With TM, we obtain for Cu2SnGeO6 (Pmm2) (remark: doubtful: it includes the strain energy of another functional's geometry) a formation energy per atom of -1.12 eV atom⁻¹.
With DFT-r2SCAN, we obtain for LaYNi2Ge4 (Amm2, No. 38) a formation energy per atom of -0.78 eV atom⁻¹.
With MS1, we obtain for Zr4CN2 (Imma) (remark: doubtful: it includes the strain energy of another functional's geometry) a formation energy per atom of -1.35 eV atom⁻¹.
With r2SCAN+D3(BJ), we obtain for ScBiSb2Se6 (Cm, No. 8) a formation energy per atom of -0.73 eV atom⁻¹.
With r2SCAN+D3(BJ), we obtain for In2Al5GaTe2Se2S4 (Cm, No. 8) a formation energy per atom of -0.72 eV atom⁻¹.
With DFT-HSE06, we obtain for Fe6Co2N (I4/mmm, No. 139) (remark: doubtful: it includes the strain energy of another functional's geometry) a formation energy per atom of -0.17 eV atom⁻¹.
With PET-OMat-S (machine-learned potential), we obtain for Sc3RhNi2 (P4/mmm, No. 123) a formation energy per atom of -0.66 eV atom⁻¹.
With DFT-PBEsol, we obtain for MoCo2 (P6_3/mmc, No. 194) a formation energy per atom of -0.02 eV atom⁻¹.
With DFT-r2SCAN, we obtain for TiIrCo4 (F-43m, No. 216) (remark: doubtful) a formation energy per atom of -0.27 eV atom⁻¹.
With DFT-PBEsol, we obtain for TiMoSn (I4/mmm) a formation energy per atom of -0.20 eV atom⁻¹.
Calculations on In3Ga2N2Sb3 (C2, No. 5) with DFT-PBEsol yield a formation energy per atom of 0.01 eV atom⁻¹.
With AM05, we obtain for Sc2Zn2Al (P4/mbm) (remark: doubtful: it includes the strain energy of another functional's geometry) a formation energy per atom of -0.34 eV atom⁻¹.
Calculations on Pb4S3Se (P2_1/m, No. 11) with DFT-PBEsol yield a formation energy per atom of -0.55 eV atom⁻¹.
With DFT-HSE06, we obtain for BaAg2Bi2 (P4/nmm, No. 129) (remark: doubtful: it includes the strain energy of another functional's geometry) a formation energy per atom of -0.50 eV atom⁻¹.
Calculations on Al2Ga2Se4TeS (P1) with DFT-HSE06 yield a formation energy per atom of -0.81 eV atom⁻¹.
Calculations on CaMnFeSi2 (I-4m2, No. 119) with rev-vdW-DF2 yield a formation energy per atom of -0.45 eV atom⁻¹.